Relaxed structures from a DFT study of Al(CH3CH(CH2)CH3)3Cl adsorbed on Al/Cu-terminated η2-CuAl(001) (axes b < c < a)

They can include metastable forms and reference structures, such as a clean host or a free molecule. Learned potentials proposed many of the starting structures, and made any amorphous part.

A slab (Al73C12ClCu66H27), relaxed in rev-vdW-DF2 with the first 96 atoms held:
179
Lattice="12.7364 0 0 -3.9308 11.6078 0 0 0 32.5" pbc="T T F"
Al 2.988 1.012 6
Al 9.356 1.012 6
Cu 0.957 2.48 6.026
Cu 7.325 2.48 6.026
Al 1.677 4.881 6
Al 8.045 4.881 6
Cu -0.354 6.35 6.026
Cu 6.015 6.35 6.026
Al 0.367 8.75 6
Al 6.735 8.75 6
Cu -1.664 10.219 6.026
Cu 4.704 10.219 6.026
Al 0.236 0.08 6.053
Al 6.604 0.08 6.053
Al -1.074 3.949 6.053
Al 5.294 3.949 6.053
Al -2.385 7.819 6.053
Al 3.984 7.819 6.053
Cu 3.058 3.192 7.314
Cu 9.426 3.192 7.314
Cu 1.748 7.061 7.314
Cu 8.116 7.061 7.314
Cu 0.438 10.931 7.314
Cu 6.806 10.931 7.314
Cu 5.284 1.789 7.399
Cu 11.652 1.789 7.399
Cu 3.973 5.659 7.399
Cu 10.341 5.659 7.399
Cu 2.663 9.528 7.399
Cu 9.031 9.528 7.399
Al 0.909 2.464 8.638
Al 7.277 2.464 8.638
Al -0.401 6.334 8.638
Al 5.967 6.334 8.638
Al -1.711 10.203 8.638
Al 4.657 10.203 8.638
Al 3.487 1.181 8.86
Al 9.855 1.181 8.86
Al 2.177 5.05 8.86
Al 8.545 5.05 8.86
Al 0.866 8.919 8.86
Al 7.235 8.919 8.86
Al 4.754 3.767 9.083
Al 11.123 3.767 9.083
Al 3.444 7.636 9.083
Al 9.812 7.636 9.083
Al 2.134 11.505 9.083
Al 8.502 11.505 9.083
Cu 1.69 0.572 10.321
Cu 8.059 0.572 10.321
Cu 0.38 4.442 10.321
Cu 6.748 4.442 10.321
Cu -0.93 8.311 10.321
Cu 5.438 8.311 10.321
Cu 2.605 3.039 10.406
Cu 8.974 3.039 10.406
Cu 1.295 6.908 10.406
Cu 7.663 6.908 10.406
Cu -0.015 10.777 10.406
Cu 6.353 10.777 10.406
Al 3.986 1.35 11.72
Al 10.354 1.35 11.72
Al 0.37 2.282 11.668
Al 6.738 2.282 11.668
Cu 4.707 3.75 11.694
Cu 11.075 3.75 11.694
Al 2.676 5.219 11.72
Al 9.044 5.219 11.72
Al -0.941 6.151 11.668
Al 5.427 6.151 11.668
Cu 3.397 7.62 11.694
Cu 9.765 7.62 11.694
Al 1.366 9.088 11.72
Al 7.734 9.088 11.72
Al -2.251 10.02 11.668
Al 4.117 10.02 11.668
Cu 2.086 11.489 11.694
Cu 8.455 11.489 11.694
Cu 1.75 0.593 12.982
Cu 8.119 0.593 12.982
Cu 0.44 4.462 12.982
Cu 6.808 4.462 12.982
Cu -0.87 8.331 12.982
Cu 5.498 8.331 12.982
Cu 2.666 3.059 13.067
Cu 9.034 3.059 13.067
Cu 1.355 6.928 13.067
Cu 7.723 6.928 13.067
Cu 0.045 10.798 13.067
Cu 6.413 10.798 13.067
Al 4.659 3.734 14.305
Al 11.028 3.734 14.305
Al 3.349 7.604 14.305
Al 9.717 7.604 14.305
Al 2.039 11.473 14.305
Al 8.407 11.473 14.305
Al 0.855 2.447 14.548
Al 7.223 2.445 14.545
Al 5.909 6.313 14.538
Al -1.778 10.173 14.543
Al 4.6 10.183 14.548
Al -0.442 6.323 14.575
Al 2.142 5.015 14.743
Al 3.425 1.157 14.775
Al 9.794 1.16 14.777
Al 8.492 5.033 14.765
Al 0.806 8.925 14.757
Al 7.181 8.9 14.758
Cu 5.437 1.841 16.074
Cu 11.803 1.85 16.074
Cu 4.136 5.709 16.07
Cu 10.487 5.736 16.085
Cu 2.816 9.578 16.076
Cu 9.188 9.552 16.085
Cu 1.219 0.415 16.163
Cu 7.591 0.419 16.167
Cu -0.087 4.307 16.152
Cu 6.287 4.281 16.156
Cu -1.386 8.13 16.175
Cu 4.959 8.149 16.169
Al 2.652 7.356 17.143
Al 1.371 11.244 17.149
Al 7.739 11.246 17.132
Al 3.996 3.509 17.154
Al 10.376 3.527 17.168
Cu 2.022 4.989 17.236
Cu 3.323 1.13 17.291
Cu 9.699 1.134 17.297
Al 1.318 2.616 17.32
Al 7.704 2.614 17.323
Cu 8.393 5.001 17.276
Al 6.426 6.484 17.278
Cu 0.707 8.85 17.267
Cu 7.067 8.871 17.257
Al -1.281 10.343 17.288
Al 5.064 10.347 17.322
Al 9.124 7.403 17.373
Al -0.04 6.447 17.493
H -2.574 8.261 19.027
H 7.691 8.808 19.329
H 9.287 6.735 19.607
Cl -0.494 5.958 19.706
H 1.07 8.716 19.658
C 9.548 7.789 19.835
H -3.367 10.551 19.946
H 1.163 11.193 20.046
C 8.342 8.641 20.232
H 2.756 10.419 20.312
H -0.929 9.97 20.475
C 1.037 9.11 20.703
C 8.753 10.036 20.703
C 1.718 10.482 20.684
H 7.12 6.95 20.866
H 7.866 10.66 20.899
H 9.85 4.729 20.965
Al -1.593 7.574 21.112
C -0.441 9.207 21.116
C 7.45 7.93 21.248
H 2.881 8.074 21.259
H 6.553 8.53 21.463
H 1.406 7.125 21.56
C 1.829 8.14 21.582
H 9.345 9.991 21.633
H 1.748 10.915 21.698
H -0.465 4.399 21.924
C 9.476 4.655 22.001
H 8.545 5.237 22.065
H -0.487 9.631 22.142
H 9.225 3.598 22.184
H 7.981 7.758 22.198
H 1.823 8.484 22.631
C -1.912 6.662 22.85
C -0.937 4.312 22.914
C 10.524 5.155 23.001
H 11.58 3.247 23.087
H 9.973 7.236 23.273
H -1.058 6.922 23.504
H -0.199 4.632 23.666
H 10.105 4.99 24.013

A slab (Al73C12ClCu66H27), relaxed in rev-vdW-DF2 with the first 96 atoms held:
179
Lattice="12.7364 0 0 -3.9308 11.6078 0 0 0 32.5" pbc="T T F"
Al 2.988 1.012 6
Al 9.356 1.012 6
Cu 0.957 2.48 6.026
Cu 7.325 2.48 6.026
Al 1.677 4.881 6
Al 8.045 4.881 6
Cu -0.354 6.35 6.026
Cu 6.015 6.35 6.026
Al 0.367 8.75 6
Al 6.735 8.75 6
Cu -1.664 10.219 6.026
Cu 4.704 10.219 6.026
Al 0.236 0.08 6.053
Al 6.604 0.08 6.053
Al -1.074 3.949 6.053
Al 5.294 3.949 6.053
Al -2.385 7.819 6.053
Al 3.984 7.819 6.053
Cu 3.058 3.192 7.314
Cu 9.426 3.192 7.314
Cu 1.748 7.061 7.314
Cu 8.116 7.061 7.314
Cu 0.438 10.931 7.314
Cu 6.806 10.931 7.314
Cu 5.284 1.789 7.399
Cu 11.652 1.789 7.399
Cu 3.973 5.659 7.399
Cu 10.341 5.659 7.399
Cu 2.663 9.528 7.399
Cu 9.031 9.528 7.399
Al 0.909 2.464 8.638
Al 7.277 2.464 8.638
Al -0.401 6.334 8.638
Al 5.967 6.334 8.638
Al -1.711 10.203 8.638
Al 4.657 10.203 8.638
Al 3.487 1.181 8.86
Al 9.855 1.181 8.86
Al 2.177 5.05 8.86
Al 8.545 5.05 8.86
Al 0.866 8.919 8.86
Al 7.235 8.919 8.86
Al 4.754 3.767 9.083
Al 11.123 3.767 9.083
Al 3.444 7.636 9.083
Al 9.812 7.636 9.083
Al 2.134 11.505 9.083
Al 8.502 11.505 9.083
Cu 1.69 0.572 10.321
Cu 8.059 0.572 10.321
Cu 0.38 4.442 10.321
Cu 6.748 4.442 10.321
Cu -0.93 8.311 10.321
Cu 5.438 8.311 10.321
Cu 2.605 3.039 10.406
Cu 8.974 3.039 10.406
Cu 1.295 6.908 10.406
Cu 7.663 6.908 10.406
Cu -0.015 10.777 10.406
Cu 6.353 10.777 10.406
Al 3.986 1.35 11.72
Al 10.354 1.35 11.72
Al 0.37 2.282 11.668
Al 6.738 2.282 11.668
Cu 4.707 3.75 11.694
Cu 11.075 3.75 11.694
Al 2.676 5.219 11.72
Al 9.044 5.219 11.72
Al -0.941 6.151 11.668
Al 5.427 6.151 11.668
Cu 3.397 7.62 11.694
Cu 9.765 7.62 11.694
Al 1.366 9.088 11.72
Al 7.734 9.088 11.72
Al -2.251 10.02 11.668
Al 4.117 10.02 11.668
Cu 2.086 11.489 11.694
Cu 8.455 11.489 11.694
Cu 1.75 0.593 12.982
Cu 8.119 0.593 12.982
Cu 0.44 4.462 12.982
Cu 6.808 4.462 12.982
Cu -0.87 8.331 12.982
Cu 5.498 8.331 12.982
Cu 2.666 3.059 13.067
Cu 9.034 3.059 13.067
Cu 1.355 6.928 13.067
Cu 7.723 6.928 13.067
Cu 0.045 10.798 13.067
Cu 6.413 10.798 13.067
Al 4.659 3.734 14.305
Al 11.028 3.734 14.305
Al 3.349 7.604 14.305
Al 9.717 7.604 14.305
Al 2.039 11.473 14.305
Al 8.407 11.473 14.305
Al 0.855 2.446 14.548
Al 7.223 2.445 14.545
Al 5.91 6.313 14.539
Al -1.777 10.172 14.543
Al 4.601 10.183 14.548
Al -0.442 6.323 14.575
Al 2.143 5.015 14.742
Al 3.425 1.157 14.775
Al 9.794 1.161 14.777
Al 8.492 5.033 14.765
Al 0.807 8.926 14.757
Al 7.181 8.9 14.759
Cu 5.438 1.839 16.075
Cu 11.804 1.849 16.074
Cu -0.085 4.305 16.148
Cu 4.137 5.709 16.07
Cu 10.488 5.736 16.084
Cu 2.817 9.578 16.076
Cu 9.189 9.551 16.085
Cu 1.22 0.413 16.163
Cu 7.592 0.418 16.168
Cu 6.288 4.28 16.157
Cu -1.385 8.129 16.175
Cu 4.96 8.149 16.17
Al 2.653 7.356 17.144
Al 7.74 11.246 17.132
Al 3.997 3.508 17.154
Al 10.378 3.527 17.168
Cu 2.024 4.987 17.234
Al 1.374 11.242 17.153
Cu 3.325 1.128 17.292
Cu 9.7 1.134 17.297
Al 1.319 2.615 17.32
Al 7.705 2.614 17.322
Cu 8.394 5.002 17.276
Al 6.429 6.484 17.28
Cu 0.708 8.848 17.266
Cu 7.069 8.87 17.259
Al -1.279 10.341 17.29
Al 5.065 10.347 17.323
Al 9.128 7.404 17.378
Al -0.038 6.445 17.49
H -2.542 8.244 19.027
H 7.724 8.833 19.336
H 9.287 6.738 19.611
Cl -0.491 5.929 19.696
H 1.127 8.611 19.71
C 9.569 7.787 19.836
H -3.294 10.552 19.918
H 1.276 11.086 20.082
C 8.382 8.665 20.234
H 2.844 10.274 20.38
H -0.856 9.918 20.485
C 8.822 10.057 20.686
C 1.802 10.366 20.735
C 1.085 9.012 20.751
H 9.845 4.708 20.908
H 7.136 7.003 20.9
H 7.95 10.699 20.883
Al -1.577 7.537 21.116
C -0.396 9.149 21.138
C 7.488 7.98 21.268
H 2.892 7.934 21.352
H 6.604 8.6 21.485
H 1.389 7.024 21.629
H -3.314 10.01 21.611
C 1.836 8.03 21.653
H 1.826 10.805 21.746
H -0.485 4.337 21.887
C 9.457 4.627 21.938
H 8.534 5.223 22
H 9.186 3.571 22.103
H 8.026 7.809 22.213
H -0.45 9.578 22.161
H 1.817 8.38 22.699
C -1.915 6.6 22.838
C -0.971 4.237 22.87
H 11.531 3.172 23.02
C 10.5 5.095 22.959
H 9.976 7.177 23.269
H -1.06 6.837 23.5
H -0.238 4.533 23.637
H 10.068 4.918 23.963

A slab (Al73C12ClCu66H27), relaxed in rev-vdW-DF2 with the first 96 atoms held:
179
Lattice="12.7364 0 0 -3.9308 11.6078 0 0 0 32.5" pbc="T T F"
Al 2.988 1.012 6
Al 9.356 1.012 6
Cu 0.957 2.48 6.026
Cu 7.325 2.48 6.026
Al 1.677 4.881 6
Al 8.045 4.881 6
Cu -0.354 6.35 6.026
Cu 6.015 6.35 6.026
Al 0.367 8.75 6
Al 6.735 8.75 6
Cu -1.664 10.219 6.026
Cu 4.704 10.219 6.026
Al 0.236 0.08 6.053
Al 6.604 0.08 6.053
Al -1.074 3.949 6.053
Al 5.294 3.949 6.053
Al -2.385 7.819 6.053
Al 3.984 7.819 6.053
Cu 3.058 3.192 7.314
Cu 9.426 3.192 7.314
Cu 1.748 7.061 7.314
Cu 8.116 7.061 7.314
Cu 0.438 10.931 7.314
Cu 6.806 10.931 7.314
Cu 5.284 1.789 7.399
Cu 11.652 1.789 7.399
Cu 3.973 5.659 7.399
Cu 10.341 5.659 7.399
Cu 2.663 9.528 7.399
Cu 9.031 9.528 7.399
Al 0.909 2.464 8.638
Al 7.277 2.464 8.638
Al -0.401 6.334 8.638
Al 5.967 6.334 8.638
Al -1.711 10.203 8.638
Al 4.657 10.203 8.638
Al 3.487 1.181 8.86
Al 9.855 1.181 8.86
Al 2.177 5.05 8.86
Al 8.545 5.05 8.86
Al 0.866 8.919 8.86
Al 7.235 8.919 8.86
Al 4.754 3.767 9.083
Al 11.123 3.767 9.083
Al 3.444 7.636 9.083
Al 9.812 7.636 9.083
Al 2.134 11.505 9.083
Al 8.502 11.505 9.083
Cu 1.69 0.572 10.321
Cu 8.059 0.572 10.321
Cu 0.38 4.442 10.321
Cu 6.748 4.442 10.321
Cu -0.93 8.311 10.321
Cu 5.438 8.311 10.321
Cu 2.605 3.039 10.406
Cu 8.974 3.039 10.406
Cu 1.295 6.908 10.406
Cu 7.663 6.908 10.406
Cu -0.015 10.777 10.406
Cu 6.353 10.777 10.406
Al 3.986 1.35 11.72
Al 10.354 1.35 11.72
Al 0.37 2.282 11.668
Al 6.738 2.282 11.668
Cu 4.707 3.75 11.694
Cu 11.075 3.75 11.694
Al 2.676 5.219 11.72
Al 9.044 5.219 11.72
Al -0.941 6.151 11.668
Al 5.427 6.151 11.668
Cu 3.397 7.62 11.694
Cu 9.765 7.62 11.694
Al 1.366 9.088 11.72
Al 7.734 9.088 11.72
Al -2.251 10.02 11.668
Al 4.117 10.02 11.668
Cu 2.086 11.489 11.694
Cu 8.455 11.489 11.694
Cu 1.75 0.593 12.982
Cu 8.119 0.593 12.982
Cu 0.44 4.462 12.982
Cu 6.808 4.462 12.982
Cu -0.87 8.331 12.982
Cu 5.498 8.331 12.982
Cu 2.666 3.059 13.067
Cu 9.034 3.059 13.067
Cu 1.355 6.928 13.067
Cu 7.723 6.928 13.067
Cu 0.045 10.798 13.067
Cu 6.413 10.798 13.067
Al 4.659 3.734 14.305
Al 11.028 3.734 14.305
Al 3.349 7.604 14.305
Al 9.717 7.604 14.305
Al 2.039 11.473 14.305
Al 8.407 11.473 14.305
Al 0.837 2.446 14.542
Al 7.219 2.443 14.538
Al 5.912 6.312 14.548
Al -1.764 10.178 14.548
Al 4.603 10.183 14.544
Al -0.439 6.318 14.579
Al 0.816 8.925 14.743
Al 3.422 1.163 14.776
Al 9.802 1.164 14.757
Al 2.132 5.009 14.76
Al 8.492 5.032 14.766
Al 7.172 8.897 14.778
Cu 5.439 1.838 16.073
Cu 11.792 1.865 16.084
Cu 4.126 5.714 16.078
Cu 10.505 5.683 16.089
Cu 2.822 9.58 16.066
Cu 9.188 9.57 16.074
Cu 1.222 0.407 16.159
Cu 7.592 0.413 16.16
Cu -0.092 4.309 16.178
Cu 6.283 4.281 16.158
Cu -1.385 8.131 16.157
Cu 4.968 8.146 16.173
Al 3.993 3.506 17.139
Al 2.64 7.373 17.139
Al 7.743 11.246 17.137
Al 9.069 7.367 17.163
Cu 0.705 8.87 17.237
Al 1.377 11.245 17.156
Cu 3.328 1.118 17.291
Cu 9.699 1.119 17.26
Al 1.341 2.61 17.28
Al 7.737 2.621 17.281
Cu 2.008 5.006 17.272
Cu 8.393 4.992 17.276
Al 6.393 6.468 17.322
Cu 7.08 8.858 17.295
Al -1.294 10.328 17.318
Al 5.074 10.337 17.316
Al 10.442 3.532 17.383
Al -0.055 6.463 17.51
H -0.909 3.429 19.014
H 10.108 1.582 19.378
H 2.306 5.17 19.509
H 10.254 4.226 19.581
Cl -0.712 6.581 19.733
C 11.055 3.495 19.819
H 3.84 3.251 20.02
H -0.276 1.13 20.08
H 4.688 4.827 20.137
C 10.526 2.132 20.265
H 1.453 3.059 20.543
C 3.891 4.203 20.579
C 2.539 4.921 20.577
C 11.642 1.242 20.812
H 8.551 2.881 20.804
H 3.46 6.87 20.93
H 11.261 0.236 21.051
C 1.408 4.021 21.096
Al -0.504 4.603 21.089
C 9.364 2.282 21.246
C 2.644 6.247 21.331
H 1.714 6.83 21.268
H 8.952 1.297 21.515
H 4.194 3.953 21.61
H 12.078 1.663 21.734
H 1.64 3.748 22.148
H 9.683 2.784 22.172
H -0.234 7.595 22.342
H 2.858 6.066 22.398
H 10.354 5.439 22.673
C -1.352 5.059 22.82
H 11.254 4.072 23.312
C -0.668 7.449 23.342
H -1.717 7.787 23.3
H 0.466 5.69 23.816
C -0.601 5.987 23.793
H -0.131 8.108 24.042
C -1.141 5.857 25.222
H 10.531 6.142 25.256
H -1.061 4.821 25.585
H -0.594 6.506 25.924

A slab (Al73C12ClCu66H27), relaxed in rev-vdW-DF2 with the first 96 atoms held:
179
Lattice="12.7364 0 0 -3.9308 11.6078 0 0 0 32.5" pbc="T T F"
Al 2.988 1.012 6
Al 9.356 1.012 6
Cu 0.957 2.48 6.026
Cu 7.325 2.48 6.026
Al 1.677 4.881 6
Al 8.045 4.881 6
Cu -0.354 6.35 6.026
Cu 6.015 6.35 6.026
Al 0.367 8.75 6
Al 6.735 8.75 6
Cu -1.664 10.219 6.026
Cu 4.704 10.219 6.026
Al 0.236 0.08 6.053
Al 6.604 0.08 6.053
Al -1.074 3.949 6.053
Al 5.294 3.949 6.053
Al -2.385 7.819 6.053
Al 3.984 7.819 6.053
Cu 3.058 3.192 7.314
Cu 9.426 3.192 7.314
Cu 1.748 7.061 7.314
Cu 8.116 7.061 7.314
Cu 0.438 10.931 7.314
Cu 6.806 10.931 7.314
Cu 5.284 1.789 7.399
Cu 11.652 1.789 7.399
Cu 3.973 5.659 7.399
Cu 10.341 5.659 7.399
Cu 2.663 9.528 7.399
Cu 9.031 9.528 7.399
Al 0.909 2.464 8.638
Al 7.277 2.464 8.638
Al -0.401 6.334 8.638
Al 5.967 6.334 8.638
Al -1.711 10.203 8.638
Al 4.657 10.203 8.638
Al 3.487 1.181 8.86
Al 9.855 1.181 8.86
Al 2.177 5.05 8.86
Al 8.545 5.05 8.86
Al 0.866 8.919 8.86
Al 7.235 8.919 8.86
Al 4.754 3.767 9.083
Al 11.123 3.767 9.083
Al 3.444 7.636 9.083
Al 9.812 7.636 9.083
Al 2.134 11.505 9.083
Al 8.502 11.505 9.083
Cu 1.69 0.572 10.321
Cu 8.059 0.572 10.321
Cu 0.38 4.442 10.321
Cu 6.748 4.442 10.321
Cu -0.93 8.311 10.321
Cu 5.438 8.311 10.321
Cu 2.605 3.039 10.406
Cu 8.974 3.039 10.406
Cu 1.295 6.908 10.406
Cu 7.663 6.908 10.406
Cu -0.015 10.777 10.406
Cu 6.353 10.777 10.406
Al 3.986 1.35 11.72
Al 10.354 1.35 11.72
Al 0.37 2.282 11.668
Al 6.738 2.282 11.668
Cu 4.707 3.75 11.694
Cu 11.075 3.75 11.694
Al 2.676 5.219 11.72
Al 9.044 5.219 11.72
Al -0.941 6.151 11.668
Al 5.427 6.151 11.668
Cu 3.397 7.62 11.694
Cu 9.765 7.62 11.694
Al 1.366 9.088 11.72
Al 7.734 9.088 11.72
Al -2.251 10.02 11.668
Al 4.117 10.02 11.668
Cu 2.086 11.489 11.694
Cu 8.455 11.489 11.694
Cu 1.75 0.593 12.982
Cu 8.119 0.593 12.982
Cu 0.44 4.462 12.982
Cu 6.808 4.462 12.982
Cu -0.87 8.331 12.982
Cu 5.498 8.331 12.982
Cu 2.666 3.059 13.067
Cu 9.034 3.059 13.067
Cu 1.355 6.928 13.067
Cu 7.723 6.928 13.067
Cu 0.045 10.798 13.067
Cu 6.413 10.798 13.067
Al 4.659 3.734 14.305
Al 11.028 3.734 14.305
Al 3.349 7.604 14.305
Al 9.717 7.604 14.305
Al 2.039 11.473 14.305
Al 8.407 11.473 14.305
Al 0.843 2.433 14.543
Al 7.221 2.444 14.548
Al -0.456 6.315 14.548
Al 5.913 6.314 14.545
Al 4.6 10.182 14.538
Al -1.751 10.192 14.576
Al 0.833 8.884 14.741
Al 3.426 1.187 14.759
Al 9.801 1.161 14.758
Al 2.115 5.026 14.775
Al 8.484 5.029 14.777
Al 7.182 8.903 14.764
Cu 5.436 1.838 16.076
Cu 11.809 1.813 16.084
Cu 4.127 5.709 16.074
Cu 10.494 5.718 16.075
Cu -1.396 8.174 16.149
Cu 2.827 9.578 16.07
Cu 9.178 9.605 16.086
Cu 1.235 0.39 16.177
Cu 7.58 0.41 16.169
Cu -0.091 4.283 16.163
Cu 6.282 4.287 16.167
Cu 4.978 8.149 16.156
Al 10.361 3.507 17.135
Al 1.342 11.224 17.143
Al 3.993 3.504 17.15
Al 2.688 7.377 17.154
Al 9.067 7.396 17.168
Cu 0.714 8.856 17.233
Cu 3.328 1.109 17.271
Cu 9.688 1.132 17.258
Al 1.341 2.604 17.288
Al 7.685 2.608 17.322
Cu 2.014 4.998 17.291
Cu 8.389 5.003 17.297
Al 0.009 6.484 17.319
Al 6.395 6.483 17.323
Cu 7.083 8.87 17.274
Al 5.118 10.353 17.278
Al 7.814 11.275 17.374
Al -1.349 10.31 17.497
H 0.055 0.559 19.023
H 10.3 1.037 19.362
H 8.015 10.605 19.554
H 3.69 0.954 19.669
Cl -1.787 9.787 19.703
C 12.188 0.049 19.815
H -0.786 2.799 20
H 3.79 3.422 20.088
C 10.968 0.861 20.25
H 5.384 2.645 20.334
H 1.702 2.206 20.538
C 3.667 1.332 20.721
C 4.349 2.704 20.714
C 11.358 2.251 20.753
H 8.274 8.743 20.759
H 5.879 10.726 20.864
H 10.462 2.85 20.981
Al -2.895 11.403 21.096
H 5.516 0.286 21.241
C 2.194 1.423 21.151
C 10.116 0.098 21.263
H 9.206 0.666 21.511
H 0.114 10.943 21.546
C 4.468 0.35 21.578
H 11.967 2.192 21.671
H 4.386 3.124 21.733
H 8.08 7.292 21.764
C 8.195 8.387 21.799
H -2.427 8.377 22.141
H 2.159 1.815 22.189
H 7.269 8.807 22.228
H 6.741 11.526 22.197
H 4.475 0.679 22.631
C 9.411 8.79 22.64
C -3.159 10.319 22.739
H 8.705 10.731 23.286
H -2.292 10.538 23.392
H 9.253 7.049 23.964
C 9.323 8.147 24.028
H -2.532 8.397 24.638
H 8.431 8.511 24.564
